Calculations on LaZrTa3O11 in C2, no. 5 with r2SCAN+rVV10 yield a B_0 of 177 GPa.
Calculations on Ni4Al in I4/m, no. 87 with r2SCAN+rVV10 yield a B_0 of 207 GPa.
With r²SCAN, we obtain for Cr4GaAlC2 in P-6m2 a B_0 of 166 GPa.
With r²SCAN, we obtain for LaYPd4 in Cmcm, no. 63 a B_0 of 104 GPa.
With r2SCAN+rVV10, we obtain for Sc3HgS in Pnma, no. 62 a B_0 of 87 GPa.
Calculations on FeRhSb6 in C2/m with r²SCAN yield a B_0 of 85 GPa.
Calculations on ScAuAl2 in Cmcm, no. 63 with r2SCAN+rVV10 yield a B_0 of 116 GPa.
With r²SCAN, we obtain for LiYI4 in P2/m a B_0 of 9 GPa.
With r²SCAN, we obtain for Hf4Rh5Ir in Cmmm, no. 65 a B_0 of 197 GPa.
Calculations on NiZnGa4 in I4/mcm, no. 140 with r²SCAN yield a B_0 of 97 GPa.
Calculations on La3MgBi5 in P63/mcm with r²SCAN yield a B_0 of 53 GPa.
With r²SCAN, we obtain for CuAlOS in P4/nmm, no. 129 a B_0 of 129 GPa.
With r²SCAN, we obtain for Tb2Sc3Si4 in P21/c, no. 14 a B_0 of 94 GPa.
Calculations on Zn2Sn2As3P in C2, no. 5 with r²SCAN yield a B_0 of 65 GPa.
With r2SCAN+rVV10, we obtain for hexaindium heptasulfide in P21/m, no. 11 a B_0 of 49 GPa.
With r²SCAN, we obtain for Fe14CoGe in Cmmm a B_0 of 174 GPa.